Formula  Space group  Case  Theory  Mean-field Curie temperature from disordered local moments [K]
orthorhombic diiron phosphide  -  transition: Curie  r2SCAN disordered spins  846
hexagonal Mn2BiSb  No. 187  transition: Curie  PBE disordered spins, mean field  912
rhombohedral Fe3CrO6  No. 146  transition: Curie  r2SCAN disordered spins, mean field  927
MnFe2O4  Imma  transition: Curie  r2SCAN disordered spins, mean field  1091
tetragonal Fe3Co  No. 123  transition: Curie  PBE disordered spins, mean field  1979
Ba2CrRuO6  P63mc  transition: Curie  r2SCAN disordered spins, mean field  1203
full-Heusler Co2MnSb  -  transition: Curie  PBE disordered spins, mean field  950
rhombohedral Fe3Co2  No. 166  transition: Curie  PBE disordered spins, mean field  1850